DFT results

compound, space group, case, method, remark, result
bixbyite In₂O₃(111) ALD starting surface with 3.4 bridging hydroxyls (OH) per nm², -, "reaction OH* + H2S → SH* + H2O (surface group's replacement), 1.78 nm² simulation cell", ωB97M-V//r2SCAN+rVV10, not checked against measurements, reactant adsorption energy (negative if bound) -0.56 eV
Si dangling bond (backed by two Si and one O) with Al in place of the Si near the interface of HfO2/SiO2 on Si(001), -, "depth 0.5 Å in the Si, lower (001) face against SiO₂, interface 4", DFT (r2SCAN), one site in one model; one charge is only metastable; the same calculation in HSE06 missed its lab check, 0/-1 CTL with respect to the VBM of Si 1.23 eV
tungsten carbide WC, P6̄m2, "Os diffusing by the vacancy mechanism, substitutional on the C site, paired with V_C", RPBE on r2SCAN geometries, not checked against measurements; an upper bound; activation energies built on it missed their lab check, "migration barrier within the (001) plane 3.68 eV; upper limit on the migration energy for diffusion in all three dimensions 4.75 eV; highest transition-state energy among the impurity hops, referenced to the ground-state impurity–vacancy complex 3.39 eV"
antiparallel bilayer of CdI2-type ZnBr2 on SnSe2 sliding from AbC AcB to AbC BaC stacking, -, "anion positions in capital letters, lowest plane first, strained to remove the lattice mismatch", rev-vdW-DF2, not checked against measurements, "lattice parameter 3.799 Å; shift in the vacuum electrostatic potential step, Δ(V_above − V_below) -28.6 mV; switchable out-of-plane polarization P_2D (half the absolute change in dipole per area) 0.127 pC/m"